polycrystalline fluorite CoSi2 interconnect line with no liner, trench depth = 2 × width, 295 K, diffuse wall scattering, grains as long as the line is wide by r2SCAN + a Boltzmann-Landauer line model (remark: not checked against measurements; some of the line model's inputs missed their lab checks; the comparison may favor copper; the grain boundaries' resistance may not be converged; a grain boundary is taken without spin, though a magnetic state lies lower; the grain boundaries' resistance may depend on the cell) => resistance normalised to a Cu line with a 1 nm liner, 10 nm wide trench 3.08, resistance normalised to a Cu line with a 1 nm liner, 20 nm wide trench 3.94, resistance normalised to a Cu line with a 1 nm liner, 50 nm wide trench 4.65